First-principles data

Task: estimate the LDA on rescaled PBEsol geometries result for the step edge parallel to [0001] between (10-10) terraces of cobalt metal (Co) (space group P63/mmc) (vicinal surface: (2-1-10), unreconstructed, step height: one layer, terrace width: 3.7 Å, terrace termination: short d_12, edge termination: 2nd lowest PBEsol energy, min. CN: 5 (Co)) (remark: such dipoles came out smaller than the few measured ones).
Answer: step dipole moment per period (positive if it lowers the work function) 0.287 D

Q: What does r2SCAN+rVV10 on rescaled PBEsol geometries give for the step edge parallel to [001] between (110) terraces of metallic rhodium (Rh) (space group Fm-3m) (obtained from the unreconstructed stepped (320) surface with single-layer steps and 6.7 Å terraces) (remark: run without spin, though a magnetic state lies lower; rough, as it depends on the slab's thickness; such dipoles came out smaller than the few measured ones)?
A: The step dipole moment per period (positive if it lowers the work function) is 0.010 D.